DFT results

ScMn2Sn (space group Fm-3m) | r²SCAN | magnetic moment 0.00 μB per atom
intermetallic Ca2PdAg (space group Fm-3m, #225) | GGA-PBE | magnetic moment 0.00 μB per atom
half-Heusler MgNiSb | r²SCAN | magnetic moment 0.00 μB per atom
barium silver tin telluride BaAg2SnTe4 (space group I222, #23) | HSEsol | magnetic moment 0.00 μB per atom